Computed values

gas-phase protolysis Pt(CH3)3Cp + CH3OH → Pt(CH3O)(CH3)2Cp + CH4; ωB97M-V//ωB97X-D3(BJ) (remark: this method missed its lab check on activation energies); activation enthalpy at 298 K (from separated reactants, singlet path): 182.1 kJ/mol
the gas-phase ligand exchange SiF4 + BH3 → SiHF3 + BH2F; PBE0-D3(BJ)//ωB97X-D3(BJ) (remark: not checked against measurements); activation enthalpy at 298 K (from separated reactants, singlet path): 46.2 kJ/mol
gas-phase reaction ZnMe(O2CH) → ZnHMe + CO2; ωB97M(2)//PBE0-D3(BJ) (remark: not checked against measurements); activation enthalpy at 298 K (one step): 145.4 kJ/mol
gas-phase oxidative addition Ir(EtCp) + NH3 → IrH(EtCp)(NH2); PW6B95-D3(BJ)//ωB97X-D3(BJ) (remark: the same calculation in ωB97M-V missed its lab check on activation energies; strong spin-orbit coupling is left out); activation enthalpy at 298 K (from separated reactants, singlet path): -79.1 kJ/mol